First-principles data

compound	space group	method	result
Ir2Ge5	C2/c	r²SCAN	states at Fermi level with spin-orbit coupling 0.31 per eV per atom
Hf4NS5	C2/m, No. 12	r²SCAN	states at Fermi level with spin-orbit coupling 0.22 per eV per atom; cohesive energy with spin-orbit coupling 6.08 eV/atom
Sc3Ir2Ga4	C2/m, No. 12	r²SCAN	states at Fermi level with spin-orbit coupling 0.43 per eV per atom
TaAgAl	P2_1/m, No. 11	r²SCAN	states at Fermi level with spin-orbit coupling 0.46 per eV per atom